First-principles data

[r2SCAN] monoclinic ordered HfGe0.5Si0.5 (P2_1/m): ρλ along the worst axis = 42.6 ×10⁻¹⁶ Ω m²